HSE06-D3(BJ)//r²SCAN+rVV10 run on a-HfO₂ with an OH site density of 6.7 sites/nm², reaction O-[C4H12NSi]* + MoCl5 → O-MoCl4* + [C4H12NSi]Cl at a full inhibitor layer of bis(dimethylamino)dimethylsilane (bound by SiMe2(NMe2)2 + H* → SiC4H12N* + C2H7N; 1.7 per nm²), less one molecule per cell,, A = 1.19 nm² per cell (remark: not checked against measurements; its electronic state is in doubt; one patch of a glass that a learned potential made) finished: reaction barrier from the adsorbed state = 0.81 eV
HSE06-D3(BJ)//r²SCAN+rVV10 run on copper native-oxide model Cu₂O(100) (5.6 bridging OH nm⁻²) with the O-MoOF₃* formed by O-H* + MoOF₄ → O-MoOF₃* + HF, reaction MoOF3* + H2 → MoHF3(OH)*, A = 1.43 nm² per cell (remark: not checked against measurements; its electronic state is in doubt; the precursor's own reaction is doubtful) finished: reaction barrier from the adsorbed state = 1.68 eV, transition-state energy relative to the separated reactants = 1.57 eV, E(adsorbed products) − E(separated reactants) = 1.01 eV
r²SCAN+rVV10 run on native-oxide model for ruthenium consisting of a disordered RuO₂ layer on Ru(0001) with 3.8 OH per square nanometre, reaction CoCp2 → C10H9Co* + H* (by C-H scission, and then H2O leaves to the gas, taking the surface's OH with it; CoCp2 = bis(cyclopentadienyl)cobalt), A = 1.57 nm² per cell (remark: this method missed its lab check on barriers; crowded by its periodic images; one patch of a glass that a learned potential made; the adsorbed molecule is an ion) finished: reaction barrier from the adsorbed state = 1.34 eV
r²SCAN+rVV10 run on Si(110) slab with one H adsorbed on each Si atom of the top layer, reaction Mo(CO)6 → Mo(CO)5* + CO, A = 1.25 nm² per cell (remark: this method missed its lab check on barriers) finished: reaction barrier from the adsorbed state = 1.51 eV, transition-state energy relative to the separated reactants = 1.18 eV
ωB97M-V//r²SCAN+rVV10 run on β-Si₃N₄(0001) slab with coverages of 6.0 nm⁻² for Si-H and 6.0 nm⁻² for NH, reaction Si-H* + HfCp(NMe2)3 → Si-Hf(C5H5)(NMe2)2* + HNMe2 (HfCp(NMe2)3 = (cyclopentadienyl)tris(dimethylamido)hafnium), A = 1.50 nm² per cell (remark: r2SCAN+rVV10 missed its lab check on barriers; a lower path may exist) finished: reaction barrier from the adsorbed state = 2.00 eV, transition-state energy relative to the separated reactants = 1.09 eV
RPBE//r²SCAN+rVV10 run on clean Pt(111) surface, reaction Ru(dmpd)2 → Ru(dmpd)* + dmpd* (Ru(dmpd)2 = bis(2,4-dimethylpentadienyl)ruthenium), A = 1.07 nm² per cell (remark: r2SCAN+rVV10 missed its lab check on barriers; a higher saddle may lie on the way; an unconfirmed saddle; its electronic state is in doubt; the adsorbed molecule has a nearly broken bond) finished: reaction barrier from the adsorbed state = 0.92 eV
optB88-vdW//r²SCAN+rVV10 run on bare Mo(110), reaction MoCl5 → MoCl4* + Cl* at a full inhibitor layer of phenylphosphonic acid (bound by PhPO3H2 → PC6H6O3* + ½ H2; 2.0 per nm²), 1.54 nm² cell (remark: not checked against measurements; from a constrained structure, not a true saddle; the adsorbed precursor is ionized, so this holds only at about one per cell; the inhibitors move aside, over an unknown barrier) finished: reaction barrier from the adsorbed state = 1.17 eV
r²SCAN+rVV10 run on W native oxide, modeled as a-WO₃ with 4.1 OH/nm², reaction C6H11O* + H2O → C6H12O + OH* at a full inhibitor layer of 3-hexyne (bound by hexyne + H* → C6H11*; 2.7 per nm²), A = 1.46 nm² per cell (remark: this method missed its lab check on layers' densities and losses; one patch of a glass that a learned potential made) finished: reaction barrier from the adsorbed state = 1.57 eV, transition-state energy relative to the separated reactants = 1.12 eV, E(adsorbed products) − E(separated reactants) = 0.04 eV, overall reaction energy, separated reactants to separated products = 0.48 eV, byproduct desorption energy, E_des = 0.44 eV
optB88-vdW//r²SCAN+rVV10 run on hydrogen-passivated Si₀.₅Ge₀.₅(100)-(2×1) surface with a single H on every dimer atom, reaction Ge-H* + Ru(dmbd)(CO)3 → Ge-Ru(CO)3(dmbd·H)* (Ru(dmbd)(CO)3 = tricarbonyl(2,3-dimethylbutadiene)ruthenium), A = 1.22 nm² per cell (remark: r2SCAN+rVV10 missed its lab check on barriers; one random arrangement of the alloy; the saddle may be that of another motion) finished: reaction barrier from the adsorbed state = 1.29 eV, transition-state energy relative to the separated reactants = 0.56 eV
r²SCAN+rVV10 run on wurtzite CoO(0001) with 5.7 bridging OH per nm² (a model of cobalt's native oxide), carrying the product of O-H* + Mo(NMe2)4 → O-Mo(NMe2)3* + HNMe2, reaction Mo(NMe2)3* + H2 → MoH(NMe2)2* + HNMe2, A = 1.40 nm² per cell (remark: not checked against measurements; a higher saddle may lie on the way; the precursor's own reaction is doubtful; the reference surface relaxed to a lower form) finished: reaction barrier from the adsorbed state = 0.74 eV, transition-state energy relative to the separated reactants = 0.63 eV
r²SCAN+rVV10 run on clean TiN (100) facet, reaction [C5H7O2]* + Ru(cymene)(chd) → [C5H7O2]Ru(cymene)* + chd (Ru(cymene)(chd) = (1,3-cyclohexadiene)(p-cymene)ruthenium) at a full inhibitor layer of acetylacetone (enol) (bound by Hacac → C5H7O2* + ½ H2; 3.4 per nm²), A = 1.78 nm² per cell (remark: not checked against measurements; from a constrained structure, not a true saddle; its electronic state is in doubt) finished: reaction barrier from the adsorbed state = 5.44 eV
rev-vdW-DF2//r²SCAN+rVV10 run on amorphous SiO2 with 4.1 OH per nm², carrying the product of O-H* + Mo(PhEt)2 → O-Mo(PhEt)(PhEt·H)*, reaction Mo(PhEt)(PhEt·H)* + H2 → MoH(PhEt)(PhEt·H)* + H* (with that H on an atom that held the fragment, and then MoC16H22 leaves to the gas), 1.45 nm² cell (remark: not checked against measurements; a lower path may exist; an approximate top, which may be no true saddle; one patch of a glass that a learned potential made; the precursor's own reaction is doubtful; the saddle covers only part of the step; the slab has a lower form) finished: reaction barrier from the adsorbed state = 0.96 eV, transition-state energy relative to the separated reactants = 0.88 eV
rev-vdW-DF2//r²SCAN+rVV10 run on (0001) face of 4H-SiC with a single OH on every outermost silicon, reaction Ru(PhEt)(Et-chd) → Ru(PhEt)* + Et-chd (with further changes of bonds; Ru(PhEt)(Et-chd) = (1-ethyl-1,4-cyclohexadiene)(ethylbenzene)ruthenium), A = 0.98 nm² per cell (remark: r2SCAN+rVV10 missed its lab check on barriers; a lower path may exist; crowded by its periodic images; from a constrained structure, not a true saddle; on the hexagonally stacked one of this polytype's two terraces) finished: reaction barrier from the adsorbed state = 2.82 eV
rev-vdW-DF2//r²SCAN+rVV10 run on a-Al₂O₃ with an OH site density of 7.2 sites/nm², reaction C10H23Si* + H2 → C10H24Si + H* at a full inhibitor layer of (dimethylamino)dimethyl(octyl)silane (bound by SiMe2(nOct)(NMe2) + H* → SiC10H23* + C2H7N; 2.7 per nm²), A = 1.11 nm² per cell (remark: r2SCAN+rVV10 missed its lab check on layers' densities and losses; a lower path may exist; crowded by its periodic images; includes a surface proton's move; one patch of a glass that a learned potential made; other bonds change too; the slab has a lower form) finished: reaction barrier from the adsorbed state = 2.33 eV
HSE06-D3(BJ)//r²SCAN+rVV10 run on a-InGaZnO₄ with an OH site density of 6.9 sites/nm², reaction O-H* + HfCp(NMe2)3 → O-Hf(NMe2)3* + CpH (HfCp(NMe2)3 = (cyclopentadienyl)tris(dimethylamido)hafnium), A = 1.16 nm² per cell (remark: r2SCAN+rVV10 missed its lab check on barriers; a higher saddle may lie on the way; crowded by its periodic images; one patch of a glass that a learned potential made; the slab has a lower form) finished: reaction barrier from the adsorbed state = 1.07 eV, transition-state energy relative to the separated reactants = -1.40 eV
optB88-vdW//r²SCAN+rVV10 run on amorphous MoO3 with 4.1 OH per nm² (a model of molybdenum's native oxide), reaction Mo(C6H6)2 → C12H11Mo* + H* (by C-H scission, and then H2O leaves to the gas, taking the surface's OH with it), 1.46 nm² cell (remark: r2SCAN+rVV10 missed its lab check on barriers; a higher saddle may lie on the way; a lower path may exist; a structure isn't fully relaxed; its electronic state is in doubt; one patch of a glass that a learned potential made; other bonds change too; the path was followed in a higher electronic state) finished: reaction barrier from the adsorbed state = 1.10 eV, transition-state energy relative to the separated reactants = -1.40 eV
r²SCAN+rVV10 run on clean W(110) surface, reaction C6H5S* + H2 → PhSH + H* at a full inhibitor layer of benzenethiol (bound by PhSH → C6H5S* + ½ H2; 2.0 per nm²), A = 1.48 nm² per cell (remark: this method missed its lab check on layers' densities and losses; a lower path may exist; the products lie above the transition state) finished: reaction barrier from the adsorbed state = 1.00 eV, transition-state energy relative to the separated reactants = 0.94 eV, largest barrier from a minimum on the path itself = 2.19 eV
rev-vdW-DF2//r²SCAN+rVV10 run on clean Cu(110) surface, reaction C4H9S* → C4H8 + SH* at a full inhibitor layer of butanethiol (bound by BuSH → C4H9S* + ½ H2; 5.6 per nm²), A = 1.08 nm² per cell (remark: r2SCAN+rVV10 missed its lab check on layers' densities and losses; other bonds change too) finished: activation energy Ea = 1.61 eV
RPBE//r²SCAN+rVV10 run on Ru(0001) precovered with one monolayer of H in threefold fcc hollows, reaction MoOCl4 → MoOCl3* + Cl*, A = 1.01 nm² per cell (remark: r2SCAN+rVV10 missed its lab check on barriers; crowded by its periodic images; the adsorbed molecule is an ion; the saddle may be that of another motion) finished: reaction barrier from the adsorbed state = 0.56 eV
HSE06-D3(BJ)//r²SCAN+rVV10 run on hydroxylated monoclinic ZrO2(-111), with 4.5 bridging OH per nm², carrying the product of O-H* + Ru(cymene)(chd) → O-Ru(cymene)(chd·H)*, reaction Ru(cymene)(chd·H)* + H2 → Ru(chd·H)(H2)* + cymene (with the co-reactant's H-H bond parted), A = 1.33 nm² per cell (remark: not checked against measurements; a higher saddle may lie on the way; a lower path may exist; the saddle covers only part of the step) finished: reaction barrier from the adsorbed state = 0.72 eV, transition-state energy relative to the separated reactants = 0.58 eV
RPBE//r²SCAN+rVV10 run on clean Co(0001) surface, reaction C4H10O3P* → C4H10O2P* + O* at a full inhibitor layer of butylphosphonic acid (bound by BuPO3H2 → PC4H10O3* + ½ H2; 5.4 per nm²), A = 1.47 nm² per cell (remark: r2SCAN+rVV10 missed its lab check on layers' densities and losses) finished: activation energy Ea = 1.85 eV
RPBE//r²SCAN+rVV10 run on clean (010) surface of orthorhombic NiSi (Pnma, b < a and b < c), reaction C4H9S* → C4H9* + S* at a full inhibitor layer of butanethiol (bound by BuSH → C4H9S* + H*; 4.4 per nm²), A = 1.13 nm² per cell (remark: r2SCAN+rVV10 missed its lab check on layers' densities and losses; a lower path may exist; the slab has a lower form) finished: activation energy Ea = 0.58 eV
r²SCAN+rVV10 run on bare Ir(111), reaction HfCp(NMe2)3 → C11H22HfN3* + H* (by C-H scission; HfCp(NMe2)3 = (cyclopentadienyl)tris(dimethylamido)hafnium), 1.02 nm² cell (remark: this method missed its lab check on barriers; crowded by its periodic images; the adsorbed molecule has a nearly broken bond) finished: reaction barrier from the adsorbed state = 1.06 eV